According to CCSD(T)//ωB97X-D3(BJ), the gas-phase silylation BBr3 + SiHCl3 → BBr2SiCl3 + HBr (remark: not checked against measurements) has a reaction enthalpy ΔH_r (298 K) of 72.3 kJ mol⁻¹. At the r2SCAN ΔSCF on r2SCAN+rVV10 geometries level, a Cl atom (bonded to 3 Co of the surface) of the adsorbed product of the step WCl5 → WCl4* + Cl* on clean Co(0001) (at a coverage of 1.19/nm²) (remark: not checked against measurements; the program warned about the relaxation's electronic state; the product may have lower forms) shows a Cl 2p3/2 BE shift (after adding the work function of the surface without adsorbates, reference: Cl attached to H in HCl vapor) of -3.81 eV, a Cl 2p3/2 BE shift, initial-state part (adsorbate-free surface WF added, reference: Cl bonded to H in gas-phase HCl) of 0.55 eV and a Cl 2p3/2 BE shift due to final-state effects, referenced to Cl bound to H in HCl vapor (WF of the adsorbate-free surface added to the BE) of -4.36 eV. According to r2SCAN+rVV10, a shorted capacitor of wurtzite Al0.67Sc0.33N (0001) on Pt(111) and under W-ended WN(0001) (8 cation planes thick, ordered alloy with zigzag chains of the rarer cation, fcc Pt and NiAs-type WN strained to fit the film, abrupt single-domain model) (remark: not checked against measurements; such voltages were far off in lab checks, mostly with the wrong sign) has a top-minus-bottom electron barrier asymmetry at D = 0, expressed as a voltage of -0.86 V. According to HSE06, an As vacancy with added F near the interface of Al2O3 on cation-terminated In0.5Ga0.5As(001) (In0.5Ga0.5As side, 7.9 Å from interface 1, i.e. the upper (001) face of In0.5Ga0.5As with cation termination meeting Al2O3) (remark: one site in one model) has a total spin moment in charge state 0 of 0.00 Bohr magnetons, a closest-neighbor bond length of the F atom, to Ga, charge state 0 of 2.058 Å and a q_IAO(F), charge state 0 of -0.51 e. At the HSE06 level, O vacancy with added N near the amorphous Al2O3/amorphous InGa3Zn2O8 interface (0.8 angstroms inside the InGa3Zn2O8 (amorphous) from interface 2) (remark: one site in one model; a lower structure may be missing; the passivant doesn't stay bonded at the defect; includes a wider rearrangement of the stack; an unsure charge correction; not checked against measurements) shows an energy of reaction for passivation, atoms referenced to N2 molecules, Fermi energy at midgap of a-InGa3Zn2O8 (negative = exothermic) of 1.49 eV and a reaction energy for passivating the defect with NH3 and liberating 3/2 H2, Fermi level at the middle of the amorphous InGa3Zn2O8 band gap (exothermic negative) of 2.60 eV. At the ωB97X-D3(BJ) level, the gas-phase reaction of Rh(CH2CHCH2)(CO) with GeH4 giving the oxidative-addition product RhH(CH2CHCH2)(GeH3)(CO) (remark: the bond is only partly broken in the product) shows a Hirshfeld charge on Rh in the product of 0.18 e. At the r2SCAN level, Al on Zn's site next to Sn on Zn's site in wurtzite ZnO [P63mc] (charge +1, Cs symmetry, atom: the defect's Al, with 4 O as neighbours) (remark: the structure may be metastable in r2SCAN) shows a largest eigenvalue of the on-site force-constant matrix (all other atoms held fixed) of 26.9 eV/Å², a second-largest eigenvalue of the single-atom Hessian (all other atoms frozen) of 25.8 eV/Å² and an on-site force constant along the softest direction (all other atoms fixed) of 24.0 eV/Å². At the HSE06 on r2SCAN geometries level, an In atom (bonded to 5 O; to 6 O without the defect; 3.99 Å from the defect) at interstitial H (charge -1; as H on metal; nearest metals Ga at 1.6 Å, In at 1.9 Å, Ga at 2.9 Å, Ga at 3.3 Å and In at 3.6 Å) in amorphous ternary oxide containing indium and gallium in a mole ratio of 1 to 2 (remark: such values missed their lab check, which had only other elements; a learned potential made the glass; usually not the lowest form at this charge) shows a ¹¹⁵In C_Q of 168 MHz. According to rev-vdW-DF2, Pd_Si in CoSi2(111) (Si-terminated, top-plane site) has a signed vertical distance of Pd above the clean slab's top atoms of 0.24 Å, an off-centre displacement of the palladium atom of 0.24 Å, a Pd–Co nearest-neighbour distance of 2.42 Å, a Pd–Si nearest-neighbour distance of 2.75 Å, a partial charge on Pd from Bader analysis of -0.21 e and a maximal displacement magnitude among host atoms of 0.07 Å. At the TASK on r2SCAN geometries level, 2H-CdSe (P6₃mc) with Br substituting for 1.39% of the Se, 2.4×10²⁰ cm⁻³ (neutral dopants in a periodic supercell, lattice constants fixed at the undoped r2SCAN+rVV10 values, without SOC) (remark: the same calculation in HSE06 missed its lab check) shows a calculated doped-minus-undoped band gap difference using the host-like band edges of -0.017 eV. At the r2SCAN level, a Zn atom (bonded to 4 O and 1 H; to 5 O without the defect; 2.22 Å from the defect) at an O vacancy holding one H (charge +1; as H on metal; the missing O was bonded to 2 In and 2 Zn; nearest metals In at 1.8 Å, In at 2.1 Å, Zn at 2.4 Å, Zn at 2.7 Å and Zn at 2.9 Å) in amorphous In-Ga-Zn-O (In:Ga:Zn = 5:1:6) (remark: not checked against measurements; a learned potential made the glass; includes a lasting rearrangement of the glass; without the cell's charged background, about 0.2 eV higher per unit of positive charge; with the core hole its sign may differ) shows a ΔE_B(Zn 1s, initial state) with respect to the pristine-film Zn average of 0.10 eV and an initial-state chemical shift of the Zn 1s XPS binding energy from the same atom's defect-free value of 0.48 eV. According to LAK on r2SCAN geometries, BP (F-43m) with Ge on 6.25% of the P sites (2.7×10²¹ cm⁻³) (periodic array of neutral dopants, at the undoped r2SCAN lattice, no spin-orbit coupling) (remark: not checked against measurements) has a number of delocalised holes introduced per dopant of 1. According to r2SCAN+rVV10, one Ne atom in vitreous GeSe2 (at one cell's bottleneck, in a ring of 11 Ge and 11 Se atoms, centred 2.49 Å from the nearest atom of the undisturbed glass, closest contact Ne to Se 2.75 Å, at the transition state) (remark: a learned potential made the glass; the top is approximate, as no saddle converged) has a highest harmonic vibrational wavenumber of the guest in the rigid glass of 210 cm-1 and a harmonic vibrational frequency of the guest's 2nd highest mode with the glass atoms frozen of 90 cm-1. According to LDA, t-HfO2:Ca (P42/nmc) with 6.25% Ca on the cation sublattice and 3.12% charge-compensating V_O on the O sublattice (on a (001) polar-phase template at +2% epitaxial strain, in its own energetically favored orientation, one Hf30Ca2O62 quasirandom configuration) (remark: the same calculation in r2SCAN+rVV10 missed its lab check; the tetragonal cell is distorted, and is tetragonal only on average) has an energy relative to the polar orthorhombic Pca2_1 film of 5.1 meV per formula unit. At the r2SCAN level, the Ar interstitial (Ar_i) in zincblende indium phosphide [No. 216] (at the lowest point of the migration energy curve) (remark: a rival form or path lies close; this method missed its lab check) shows a defect relaxation volume for q = 0 of 25.8 Å3. According to ωB97M-V/C-PCM//B3LYP-D4, the aqueous SiF3-OSiH3 + HF2⁻ reaction (Si–O cleavage, SiO2 cluster model) (1 further explicit water, [etchant] = 1 M, associative path, not the lowest found) (remark: this method missed its lab check; rough, as a constrained structure stands in for a saddle; with so few waters the barrier may be far off) has a Gibbs free energy of activation ΔG‡ at 25 °C for the greatest climb from the reactants or any previously reached minimum of 49.2 kJ mol⁻¹.